Task: estimate the r2SCAN-D4//ωB97X-D3(BJ) result for gas-phase Si(SiH3)F3 fragmentation yielding SiF3 and SiH3 (remark: not checked against measurements).
Answer: bond strength (BDE, 0 K) 3.28 eV